Calculated properties

PBEsol gives Cd2Zn2STe3 [Amm2] an energy of formation of -0.43 eV per atom.
MACE-MPA-0 (machine-learned potential) predicts that NiPd$_{2}$Pt$_{3}$Sb$_{6}$ [R$\bar{3}$] has an energy of formation of -0.43 eV per atom.
r2SCAN predicts that SrAuLiSi$_{2}$ [I$\bar{4}$m2] has a density of 5.944 g/cm³, a mean distance to the nearest neighbour of 2.626 Å, a lattice constant a of 4.310 Å, a lattice constant c of 10.46 Å and a mean distance from the Li site to its 4 nearest neighbours of 2.595 Å.
HSE06 gives YScAl$_{6}$ [P$\bar{6}$m2] a density of states within about 0.2 eV of the Fermi level of 0.291 states/eV per atom.
HSE06 gives KAg$_{3}$HfSe$_{4}$ [P$\bar{4}$3m] (remark: doubtful: it includes the strain energy of another functional's geometry) an energy of formation of -0.88 eV per atom.
PBEsol gives InB3N2As2 [P3m1] an energy of formation of 0.13 eV per atom.
rMS-RPBEl predicts that AuPbAs [P3m1] has a volume of 24.3 Å³ per atom.
r2SCAN gives Hf$_{3}$TiN$_{4}$ [Pmm2] a volume of 11.1 Å³ per atom.
AK13 predicts that Na2ScPS4 [P2/m] has a mean electronic relative permittivity of 7.154 and a long-wavelength refractive index (mean over directions) of 2.675.
PBEsol gives BSiPN4 [R3] (+3% biaxial strain in the (10-10) plane) a static permittivity of 6.8.
LDA gives KIBr$_{2}$ [P6$_{3}$/mmc] a mean electronic relative permittivity of 3.348, a long-wavelength refractive index (mean over directions) of 1.830 and a birefringence (extraordinary less ordinary index) of 0.748.
SevenNet-l3i5 (machine-learned potential) predicts that Ga5Al2As4Sb3 [R3m] has a volume of 26.2 Å³ per atom.
MS0 gives TaNbPd$_{2}$ [P4/mmm] a volume of 15.8 Å³ per atom.
PBEsol predicts that RuCu$_{2}$Al$_{3}$ [P4/mmm] has a lowest optical phonon at the zone centre (negative if imaginary) of 121.9 cm⁻¹, a resistivity from phonons at 300 K (in the basal plane) of 6.913 μΩ cm, a resistivity from phonons at 300 K (along c) of 9.667 μΩ cm, an electron-phonon coupling constant λ of 0.198 and an electrons' mean free path at 300 K of 22.62 nm.
LDA predicts that YCu3Ga2 [Cmmm] (on the lattice of YCu3Al2) has a density of states within about 0.2 eV of the Fermi level of 0.366 states/eV per atom.
MACE-MPA-0 (machine-learned potential) predicts that V$_{2}$TiSiC$_{4}$ [P3m1] has a volume of 11.7 Å³ per atom.
PBEsol gives Ir2CuZn4 [Cmmm] a lowest optical phonon at the zone centre (negative if imaginary) of 82.35 cm⁻¹, an electron-phonon coupling constant λ of 0.171 and an electrons' mean free path at 300 K of 22.92 nm.
r2SCAN gives TiNb3B4 [Pmm2] an electron-phonon coupling constant λ of 0.237 and an electrons' mean free path at 300 K of 12.99 nm.
optB88-vdW gives Hf3Se2 [I4/mmm] a density of states within about 0.2 eV of the Fermi level of 0.327 states/eV per atom.
PET-OMat-S (machine-learned potential) predicts that Fe2SnSi3 [I4mm] has a transverse speed of sound in a polycrystal of 3.560 km/s and an elastic Debye temperature of 486.6 K.
PBEsol+DMFT gives Zr$_{2}$WMo$_{3}$ [R$\bar{3}$m] a largest lasting moment of a d shell in the paramagnet of 0.042 μB, a largest instantaneous moment of a d shell of 1.768 μB and a mass enhancement of the quasiparticles of 1.050.
HSE06 predicts that MoRu$_{3}$Si$_{4}$ [R3] has a lowest optical phonon at the zone centre (negative if imaginary) of 147.7 cm⁻¹.
r2SCAN+D3(BJ)+SOC gives MoNb$_{2}$CN$_{2}$ [I4/mmm] a volume of 10.6 Å³ per atom.
r2SCAN predicts that CaCdPH [R-3m] has a mean electron mass of 0.49 electron masses.
N12 gives Mn$_{5}$Ga [Cmmm] an energy of formation of -0.14 eV per atom.
r2SCAN gives SrCaPI [R3m] a density of 3.670 g/cm³, a mean distance to the nearest neighbour of 3.052 Å, a lattice constant a of 4.418 Å, a lattice constant c of 22.93 Å and a mean distance from the P site to its 6 nearest neighbours of 2.944 Å.
PET-OMAD-S (machine-learned potential) predicts that LaAgGa$_{6}$ [P4/mmm] has an energy of formation of -0.30 eV per atom.
BEEF-vdW predicts that two-layer pseudowollastonite (CaSiO3) [C2/c] (+2% biaxial strain in the (001) plane) has a computed smallest direct gap of 5.085 eV.
PBEsol predicts that Ge$_{2}$SeS$_{2}$ [Cc] has a mean distance from Se to its 2 nearest neighbours of 2.379 Å.
PET-OMat-S (machine-learned potential) predicts that TaSi$_{4}$GeC$_{4}$ [Cm] has a lowest optical phonon at the zone centre (negative if imaginary) of 89.39 cm⁻¹.
optB88-vdW predicts that Ti$_{3}$HfC$_{2}$N$_{2}$ [Cmmm] (remark: doubtful: it includes the strain energy of another functional's geometry) has an energy of formation of -1.52 eV per atom.
PBEsol predicts that W2SiGe [P2/m] (on the lattice of Ti2SiGe) has a mean distance to the nearest neighbour of 2.522 Å and a mean distance from the W site to its 12 nearest neighbours of 2.793 Å.